DFT results

the asymmetric Σ3 [1-10] tilt boundary of a (55-1)/(117) bicrystal of bcc W was studied in r2SCAN (remark: this method missed its lab check), where its interfacial energy of the grain boundary equals 2.033 J m⁻² and its Vxs/A equals 0.23 Å. the Σ3 (110)/(114)[1-10] asymmetric tilt grain boundary in fluorite CoSi2 was studied in PBEsol (remark: not checked against measurements; may include another fault beside the boundary; a lower structure may exist; may depend on the cell's size), where its specific grain boundary energy equals 1.067 J m⁻². the asymmetric 45.0° grain boundary (4 -4 1)/(-1 -14 10) (Σ99) in fcc Cu was studied in PBEsol (remark: not checked against measurements), where its interfacial energy of the grain boundary equals 1.05 J m⁻². Within HSE06, the Σ77 (8-23)[11-2] symmetric tilt grain boundary in diamond-cubic Si (remark: not checked against measurements) is found to have a specific grain boundary energy of 0.777 J m⁻². the Σ19 (331)[1-10] symmetric tilt grain boundary in diamond-cubic C was studied in PBEsol (remark: not checked against measurements), where its specific grain boundary energy equals 1.761 J m⁻². the Σ29 (423)[11-2] symmetric tilt grain boundary in fluorite NiSi2 was studied in r2SCAN (remark: not checked against measurements), where its interfacial energy of the grain boundary equals 1.02 J m⁻² and its Vxs/A equals 0.40 Å. the 33.3° [111] asymmetric tilt grain boundary (-1 7 -6)/(-2 3 -1) in fcc Rh was studied in r2SCAN (remark: not checked against measurements), where its interfacial energy of the grain boundary equals 1.63 J m⁻². the Σ13 (431)[-111] symmetric tilt grain boundary in CsCl-type NiAl was studied in RPBE (remark: not checked against measurements), where its specific grain boundary energy equals 0.990 J m⁻².